Crystal, Space group, Method, Remark, Result
Al2Ga3Mg2, No. 2, DFT-r2SCAN, -, elastic constant C44 20.1 GPa; elastic constant C55 21.0 GPa; elastic constant C66 18.6 GPa; elastic constant C14 -0.5 GPa; elastic constant C15 -0.4 GPa; elastic constant C16 0.0 GPa
ZnK4F6, No. 167, r2SCAN shifted to the HSE06 gap, -, threshold energy for direct absorption of 1 per micrometer 8.31 eV; calculated E_onset − Eg 1.01 eV; threshold energy for direct absorption of 10 per micrometer 8.80 eV; absorption coefficient at 589 nm from direct transitions 0.00 per μm; theoretical maximum power conversion efficiency of a 0.5 μm thick solar cell from direct absorption 0.0 %
MgBaB2O5, No. 5, r2SCAN shifted to the HSE06 gap, -, refractive index extrapolated to infinite wavelength 1.63; high-frequency dielectric constant 2.66; optical constant n at 589 nm 1.64; static electronic birefringence 0.065; refractive-index anisotropy at 589 nm 0.068; νd 66
YBa2Te3, No. 12, r2SCAN+rVV10, -, free-carrier plasma frequency 2.93 eV; root-mean-square Fermi velocity 5.88 ×10⁵ m/s; λ × ρ0 34.2 ×10⁻¹⁶ Ω m²; smallest principal plasma frequency 2.77 eV; largest principal plasma frequency 3.02 eV; ρλ along the most favorable axis 32.4 ×10⁻¹⁶ Ω m²
Pb3(IO3)2Cl4, C2/c, DFT-r2SCAN, -, average QTAIM charge of Pb 1.46 e; average QTAIM charge of I 2.64 e; average QTAIM charge of Cl -0.70 e; average QTAIM charge of O -1.15 e
Rb2Pb2AsP, P3m1, r2SCAN+rVV10, -, As 4s-band center vs. VBM (occupied states) -9.98 eV; occupation n_4p per As atom 3.8; As 4p-band center vs. VBM (occupied states) -1.90 eV; occupation n_3p per P atom 3.9; P 3p-band center vs. VBM (occupied states) -2.01 eV
Au7Ni, No. 225, DFT-r2SCAN, -, N(EF) with SOC 0.38 per eV per atom
barium iron molybdenum oxide, No. 71, r2SCAN+U, elastically unstable, elastic constant C44 83.4 GPa; elastic constant C55 64.1 GPa; elastic constant C66 -24.1 GPa
LiSbBr6, No. 12, r2SCAN+rVV10 shifted to the HSE06 gap, -, refractive index extrapolated to infinite wavelength 1.99; high-frequency dielectric constant 3.95; optical constant n at 589 nm 2.28; static electronic birefringence 0.112; refractive-index anisotropy at 589 nm 0.328; threshold energy for direct absorption of 1 per micrometer 1.96 eV
MgBaS2, No. 59, r2SCAN+rVV10, -, energy above hull (E_hull) 18 meV/atom; cohesive energy 4.60 eV atom⁻¹; calculated density 3.72 g/cm^3
Co2NaRb3Br8, No. 164, r2SCAN+U+rVV10 shifted to the HSE06 gap, -, threshold energy for direct absorption of 1 per micrometer 4.25 eV; calculated E_onset − Eg 0.13 eV; threshold energy for direct absorption of 10 per micrometer 4.51 eV; absorption coefficient at 589 nm from direct transitions 0.00 per μm; theoretical maximum power conversion efficiency of a 0.5 μm thick solar cell from direct absorption 0.0 %
GdLa7O12, No. 24, DFT-r2SCAN, -, net magnetic moment μ 0.35 μB/atom
Ta2NiSe7, C2/m, r2SCAN+rVV10, -, principal EFG component Vzz at the Ni site -5.67 ×10²¹ V/m²; EFG asymmetry parameter η at the Ni site 0.29; magnitude of e²qQ/h at the Ni site 22.2 MHz; highest pure quadrupole resonance frequency of nickel 11.3 MHz
Ga4Pt3MnLa2, No. 115, DFT-r2SCAN, -, principal EFG component Vzz at the La site 7.78 ×10²¹ V/m²; EFG asymmetry parameter η at the La site 0.32; magnitude of e²qQ/h at the La site 38.7 MHz; highest pure quadrupole resonance frequency of lanthanum 8.22 MHz; principal EFG component Vzz at the Mn site 0.37 ×10²¹ V/m²; EFG asymmetry parameter η at the Mn site 0.32
Ir5RuV4, No. 123, DFT-r2SCAN, -, N(EF) with SOC 1.01 per eV per atom; cohesion energy calculated with SO coupling 6.11 eV atom⁻¹
InCu10Sr, No. 47, DFT-r2SCAN, -, ΔEf 0.00 eV atom⁻¹